Calculated properties

crystal, case, theory, remark, result
interstitial Cl in amorphous Ga-Zn oxide (Ga:Zn = 5:1), mean over sites, r2SCAN, a learned potential made the glass; not checked against measurements; a lower hop is often missed; one hop doesn't show how mobile it is, minimum migration barrier for a single Cl hop in the -1 charge state 1.21 eV
H_i in a-InGaSnZnO (In:Ga:Sn:Zn = 2:1:1:2), mean over sites, HSE06, a learned potential made the glass; not checked against measurements, "smallest single-jump barrier for the proton to move to another O, charge +1 0.75 eV"